Simulation summary

C19H16N4O in Cc / r²SCAN+rVV10 / mean Bader charge on carbon atoms: 0.18 e / mean Bader charge on hydrogen atoms: 0.15 e / mean Bader charge on oxygen atoms: -1.26 e / mean Bader charge on nitrogen atoms: -1.11 e
V3OF11 in P-1, triclinic / r²SCAN+U+rVV10 / mean Bader charge on vanadium atoms: 2.46 e / mean Bader charge on oxygen atoms: -0.78 e / mean Bader charge on fluorine atoms: -0.60 e
NbMnAs2 in Pnma, orthorhombic / DFT-r2SCAN / mean Bader charge on niobium atoms: 1.22 e / mean Bader charge on manganese atoms: 0.69 e / mean Bader charge on arsenic atoms: -0.95 e
Hf4SiC2As in P-6m2, hexagonal / DFT-r2SCAN / mean Bader charge on hafnium atoms: 1.78 e / mean Bader charge on silicon atoms: -1.25 e / mean Bader charge on carbon atoms: -2.21 e / mean Bader charge on arsenic atoms: -1.44 e
CaHgSiO4·H2O in Cc, monoclinic / DFT-r2SCAN / mean Bader charge on calcium atoms: 1.64 e / mean Bader charge on mercury atoms: 1.05 e / mean Bader charge on hydrogen atoms: 0.63 e / mean Bader charge on silicon atoms: 3.30 e / mean Bader charge on oxygen atoms: -1.45 e
RbLaMo2O8 in P4/nnc, tetragonal / DFT-r2SCAN / mean Bader charge on rubidium atoms: 0.89 e / mean Bader charge on lanthanum atoms: 2.31 e / mean Bader charge on molybdenum atoms: 2.72 e / mean Bader charge on oxygen atoms: -1.08 e
Ti5ON4 in Immm, orthorhombic / DFT-r2SCAN / mean Bader charge on titanium atoms: 1.79 e / mean Bader charge on oxygen atoms: -1.49 e / mean Bader charge on nitrogen atoms: -1.86 e
Cs2Bi2US6 in C2/m, monoclinic / r²SCAN+rVV10 / mean Bader charge on cesium atoms: 0.82 e / mean Bader charge on bismuth atoms: 1.38 e / mean Bader charge on uranium atoms: 2.12 e / mean Bader charge on sulfur atoms: -1.09 e
Na3MoH8 in I-42m / DFT-r2SCAN / mean Bader charge on sodium atoms: 0.86 e / mean Bader charge on molybdenum atoms: 1.40 e / mean Bader charge on hydrogen atoms: -0.50 e
Cs2Co3S4 in P63/mmc / DFT-r2SCAN / mean Bader charge on cesium atoms: 0.80 e / mean Bader charge on cobalt atoms: 0.58 e / mean Bader charge on sulfur atoms: -0.84 e
C16H12F4N2 in P21/c, monoclinic / r²SCAN+rVV10 / mean Bader charge on carbon atoms: 0.28 e / mean Bader charge on hydrogen atoms: 0.07 e / mean Bader charge on nitrogen atoms: -1.23 e / mean Bader charge on fluorine atoms: -0.69 e
NiV2S4 in Fd-3m / DFT-r2SCAN / mean Bader charge on nickel atoms: 0.65 e / mean Bader charge on vanadium atoms: 1.54 e / mean Bader charge on sulfur atoms: -0.93 e
lithium potassium molybdate (KLiMoO4) in Cc, monoclinic / DFT-r2SCAN / mean Bader charge on potassium atoms: 0.89 e / mean Bader charge on lithium atoms: 0.90 e / mean Bader charge on molybdenum atoms: 2.70 e / mean Bader charge on oxygen atoms: -1.12 e
CaMg3Si3O10 in P-1, triclinic / DFT-r2SCAN / mean Bader charge on calcium atoms: 1.64 e / mean Bader charge on magnesium atoms: 1.76 e / mean Bader charge on silicon atoms: 3.31 e / mean Bader charge on oxygen atoms: -1.69 e
Sr2YGeS5 in Cmc21, orthorhombic / DFT-r2SCAN / mean Bader charge on strontium atoms: 1.57 e / mean Bader charge on yttrium atoms: 2.02 e / mean Bader charge on germanium atoms: 1.07 e / mean Bader charge on sulfur atoms: -1.25 e
LaPd9Au3 in C2/m, monoclinic / DFT-r2SCAN / mean Bader charge on lanthanum atoms: 1.77 e / mean Bader charge on palladium atoms: -0.11 e / mean Bader charge on gold atoms: -0.27 e
C12H6N4 in P21/c, monoclinic / r²SCAN+rVV10 / mean Bader charge on carbon atoms: 0.36 e / mean Bader charge on hydrogen atoms: 0.12 e / mean Bader charge on nitrogen atoms: -1.26 e
BaCa2Si6 in Immm, orthorhombic / DFT-r2SCAN / mean Bader charge on barium atoms: 1.34 e / mean Bader charge on calcium atoms: 1.30 e / mean Bader charge on silicon atoms: -0.66 e
magnesium cobalt pyrophosphate (MgCoP2O7) in P-1, triclinic / r²SCAN+U / mean Bader charge on magnesium atoms: 1.79 e / mean Bader charge on cobalt atoms: 1.48 e / mean Bader charge on phosphorus atoms: 3.90 e / mean Bader charge on oxygen atoms: -1.58 e
FeRh4Al5 in P4/mmm, tetragonal / DFT-r2SCAN / mean Bader charge on iron atoms: -1.99 e / mean Bader charge on rhodium atoms: -2.07 e / mean Bader charge on aluminum atoms: 2.06 e
Sr5Ir2Ga5 in C2/m, monoclinic / DFT-r2SCAN / mean Bader charge on strontium atoms: 1.32 e / mean Bader charge on iridium atoms: -1.66 e / mean Bader charge on gallium atoms: -0.66 e
Hf4CuZn in P4/mmm, tetragonal / DFT-r2SCAN / mean Bader charge on copper atoms: -1.26 e / mean Bader charge on zinc atoms: -1.14 e
BaSrZn10 in Pmmm / DFT-r2SCAN / mean Bader charge on barium atoms: 1.11 e / mean Bader charge on strontium atoms: 1.32 e / mean Bader charge on zinc atoms: -0.24 e
SrPb in Cmcm / DFT-r2SCAN / mean Bader charge on strontium atoms: 1.33 e / mean Bader charge on lead atoms: -1.33 e
LaPuO5 in C2/c, monoclinic / r²SCAN+U / mean Bader charge on lanthanum atoms: 2.26 e / mean Bader charge on plutonium atoms: 2.81 e / mean Bader charge on oxygen atoms: -1.01 e
Ba2AgZn2 in C2/m, monoclinic / DFT-r2SCAN / mean Bader charge on barium atoms: 1.11 e / mean Bader charge on silver atoms: -0.88 e / mean Bader charge on zinc atoms: -0.67 e
Mg4InGa in P4/mmm / DFT-r2SCAN / mean Bader charge on magnesium atoms: 1.42 e / mean Bader charge on indium atoms: -2.62 e / mean Bader charge on gallium atoms: -3.05 e
Rb2Cu3InF12 in C2/m, monoclinic / DFT-r2SCAN / mean Bader charge on rubidium atoms: 0.94 e / mean Bader charge on copper atoms: 1.56 e / mean Bader charge on indium atoms: 2.19 e / mean Bader charge on fluorine atoms: -0.73 e
ScMgCu4In2 in P4/mmm, tetragonal / DFT-r2SCAN / mean Bader charge on scandium atoms: 1.50 e / mean Bader charge on magnesium atoms: 1.60 e / mean Bader charge on copper atoms: -0.68 e / mean Bader charge on indium atoms: -0.20 e
YCo3 in R-3m, rhombohedral / DFT-r2SCAN / mean Bader charge on yttrium atoms: 1.55 e / mean Bader charge on cobalt atoms: -0.52 e
Y8CuGa2 in C2/m, monoclinic / DFT-r2SCAN / mean Bader charge on yttrium atoms: 0.95 e / mean Bader charge on copper atoms: -2.53 e / mean Bader charge on gallium atoms: -2.52 e
KCu3F9 in Amm2, orthorhombic / DFT-r2SCAN / mean Bader charge on potassium atoms: 0.94 e / mean Bader charge on copper atoms: 1.70 e / mean Bader charge on fluorine atoms: -0.67 e